formula & system & method & remark & result \\
\hline
free-standing ZrO$_2$ slab (parent phase: monoclinic P21/c, orientation: (010), cation layers: 6) & NH substituted for O on both faces, 1 per face per 27 Å² cell & HSE06 on r²SCAN+rVV10 geometries & not checked against measurements; sensitive to the arrangement of H; the k-mesh can miss a band edge & χ (bulk CBM, two-surface average) 2.50 eV \\
a free-standing (011) film of 8 cation layers cut from polar orthorhombic (Pca21) HfO2 & polar axis c, with 3 × (O replaced by 2 F) on each face per 37 Å² cell & one-shot HSE06 on r²SCAN+rVV10 orbitals and geometries & not checked against measurements; the k-mesh can miss a band edge & electron affinity E$_{vac}$ − E$_C$ (bulk E$_C$, surface with positive bound polarization charge) 2.88 eV; bulk-based EA of the negatively polarized surface 4.03 eV \\
free-standing Hf$_{0.5}$Zr$_{0.5}$O$_2$ slab (parent phase: monoclinic P21/c, orientation: (111), cation layers: 8) & alternating Hf and Zr planes, 4 H$_2$O adsorbed per 49 Å² cell on each surface & r²SCAN+rVV10 & not checked against measurements; sensitive to the arrangement of H; the k-mesh can miss a band edge & electron affinity E$_{ea}$ of the termination with the higher vacuum energy, using the bulk conduction band edge 2.17 eV; EA (bulk band edge, lower-vacuum-level surface) 2.03 eV \\
6-cation-layer unsupported (001) slab of anatase TiO$_2$ (space group I41/amd) & both in-plane lattice parameters strained by -2%, bare faces & one-shot HSE06 on r²SCAN+rVV10 orbitals and geometries & not checked against measurements; one-shot gaps come out too wide in this compound; the k-mesh can miss a band edge & χ (bulk CBM, two-surface average) 3.82 eV \\